DFT results

| formula | symmetry | theory | result |
|---|---|---|---|
| MgHgTe2 | C2/c | r2SCAN+rVV10 | distance to the next valence band 0.00 eV |
| CsLaMo2O8 | P-3m1 | r2SCAN + spin-orbit coupling | valence spin splitting 0.00 meV; valence spin splitting coefficient α 0.00 eV Å; conduction spin splitting 0.00 meV; conduction spin splitting coefficient α 0.00 eV Å |
| LiTl3F4 | Pmn21 | r2SCAN shifted to the HSE06 gap | refractive index at long wavelengths 1.94; electronic permittivity 3.77; refractive index at 589 nm 2.02; birefringence at long wavelengths 0.012; birefringence at 589 nm 0.019; Abbe number 17 |
| TiTa2O6 | P42/mnm | r2SCAN+U | bulk over shear modulus 2.24; longitudinal sound speed 6.33 km/s; transverse sound speed 3.35 km/s; mean sound speed 3.75 km/s; Debye temperature 490 K; minimum lattice thermal conductivity 1.4 W/(m K) |